MACE-MPA-0 (machine-learned potential) predicts that ZnCd2S2Te in #8 has an energy of mixing from Zn3S2Te and Cd3S2Te in the Imm2 structure of 10.84 meV/atom.
PBEsol+D3(BJ) predicts that Zn5CdS4Te2 in #8 (remark: doubtful: it includes the strain energy of another functional's geometry) has an energy of mixing from Zn3S2Te and Cd3S2Te in the Imm2 structure of 11.78 meV/atom.